Y2Hf3N4 [P-3m1, No. 164], species: N2 by DFT-r2SCAN -> ΔE for N2 release 7.67 eV per molecule, relative mass loss Δm/m0 for the first N2 release step 1.3 %
YZr2N3 [P-3m1, No. 164], species: N2 by DFT-r2SCAN -> ΔE for N2 release 7.34 eV per molecule, relative mass loss Δm/m0 for the first N2 release step 2.2 %